| compound | case | method | remark | O 1s BE shift (initial state only) vs. mean O BE of the defect-free film [eV] | O 1s binding energy shift in the initial-state approximation, relative to the same atom without the defect [eV] |
|---|---|---|---|---|---|
| InGaZnO₄ (amorphous, quench rate = 270 K/ps) | O atom (bonded to 2 In and 2 Zn; 2.88 Å from the defect) at an O vacancy (charge 0; the missing O was bonded to 1 In, 1 Ga and 2 Zn; nearest metals Zn at 1.8 Å, Ga at 1.9 Å, In at 2.0 Å, Zn at 2.5 Å and Zn at 3.7 Å) | r²SCAN | not checked against measurements; a learned potential made the glass; with the core hole its sign may differ | 0.03 | -0.20 |